DFT results

When the (111) face of GdNiC₂ (Amm2) is calculated with DFT (r2SCAN) (remark: on the GdNi side of (111), with the saddle 0.10 eV below the gas), the r2SCAN H₂(g) dissociative chemisorption barrier is 0 eV. We ran DFT (r2SCAN) on the (010) face of Ag₂HgGeTeS₃ (Cm) (remark: on (010), next to Hg and S) and found that its r2SCAN H₂(g) dissociative chemisorption barrier is 0.824 eV and its r2SCAN transition-state energy for H₂ dissociation is 0.82 eV. When the (211) face of YPd₂O₄ (I4₁/a) is calculated with DFT (r2SCAN) (remark: on (211), with the saddle 0.61 eV below the gas), the r2SCAN H₂(g) dissociative chemisorption barrier is 0 eV. We ran DFT (r2SCAN) on the (101) face of Hg₂GeS₄ (I4̄2m) (remark: on (101), next to Hg and S) and found that its r2SCAN H₂(g) dissociative chemisorption barrier is 0.799 eV, its r2SCAN transition-state energy for H₂ dissociation is 0.80 eV and its r2SCAN dissociative adsorption energy of H₂ (adjacent fragments) is 0.17 eV. We ran DFT (r2SCAN) on the (111̄) face of wolframite-type ScTaO₄ (P2/c) (remark: on (11−1), next to O and Ta) and found that its r2SCAN H₂(g) dissociative chemisorption barrier is 0.488 eV, its r2SCAN E_act for H₂_ads dissociation is 0.67 eV and its r2SCAN transition-state energy for H₂ dissociation is 0.49 eV. When the (101̄7) face of Sc₄Te₂Se (R3̄m) is calculated with DFT (r2SCAN) (remark: on (10−17), with the saddle 0.07 eV below the gas), the r2SCAN H₂(g) dissociative chemisorption barrier is 0 eV. We ran DFT (r2SCAN) on the (110) face of chalcopyrite BeSnAs₂ (remark: on (110), next to As and Sn) and found that its r2SCAN H₂(g) dissociative chemisorption barrier is 0.361 eV, its r2SCAN dissociative adsorption energy of H₂ (adjacent fragments) is -0.84 eV and its r2SCAN transition-state energy for H₂ dissociation is 0.36 eV. When the (0001) surface of Zr2NbB6 (P6/mmm) is calculated with DFT (r2SCAN) (remark: on the Zr side of (0001), nearest to Zr), the r2SCAN H₂(g) dissociative chemisorption barrier is 0.14 eV and the r2SCAN transition-state energy for H₂ dissociation is 0.14 eV. When the (11-20) surface of Ca3TeO6 (R-3) is calculated with DFT (r2SCAN) (remark: on (11−20), next to Ca and O), the r2SCAN H₂(g) dissociative chemisorption barrier is 0.019 eV, the r2SCAN E_act for H₂_ads dissociation is 0.21 eV, the r2SCAN transition-state energy for H₂ dissociation is 0.02 eV and the r2SCAN dissociative adsorption energy of H₂ (adjacent fragments) is -0.40 eV. We ran DFT (r2SCAN) on the (0001) face of Li₃In₂ (R3̄m) (remark: on (0001), next to In and Li) and found that its r2SCAN H₂(g) dissociative chemisorption barrier is 0.358 eV, its r2SCAN transition-state energy for H₂ dissociation is 0.36 eV and its r2SCAN dissociative adsorption energy of H₂ (adjacent fragments) is -0.54 eV. When the (101̄0) face of δ-AuSn (P6₃/mmc) is calculated with DFT (r2SCAN) (remark: on (10−10), next to Au and Sn), the r2SCAN H₂(g) dissociative chemisorption barrier is 1.127 eV, the r2SCAN dissociative adsorption energy of H₂ (adjacent fragments) is 0.58 eV and the r2SCAN transition-state energy for H₂ dissociation is 1.13 eV. We ran DFT (r2SCAN) on the (111) face of Mg₂Si (Fm3̄m) (remark: on (111), next to Mg and Si) and found that its r2SCAN H₂(g) dissociative chemisorption barrier is 0.919 eV, its r2SCAN dissociative adsorption energy of H₂ (adjacent fragments) is 0.76 eV and its r2SCAN transition-state energy for H₂ dissociation is 0.92 eV. When the (110) face of L21 Co₂FeSi is calculated with DFT (r2SCAN) (remark: on (110), with the saddle 0.06 eV below the gas), the r2SCAN H₂(g) dissociative chemisorption barrier is 0 eV. When the (0001) face of YIr₃ (R3̄m) is calculated with the study of a molecule's splitting in DFT (r²SCAN, on a path from the gas that only a learned potential relaxed) (remark: on (0001)), the r2SCAN H₂(g) dissociative chemisorption barrier is 0 eV. We ran DFT (r2SCAN) on the (100) face of Mn₃ZnN antiperovskite (remark: on the MnZn side of (100), next to Mn) and found that its r2SCAN H₂(g) dissociative chemisorption barrier is 0.171 eV and its r2SCAN transition-state energy for H₂ dissociation is 0.17 eV. When the (0001) face of Au₂ZnGa₂ (P3̄m1) is calculated with DFT (r2SCAN) (remark: on (0001), next to Au and Ga), the r2SCAN H₂(g) dissociative chemisorption barrier is 0.945 eV, the r2SCAN transition-state energy for H₂ dissociation is 0.94 eV and the r2SCAN dissociative adsorption energy of H₂ (adjacent fragments) is 0.58 eV.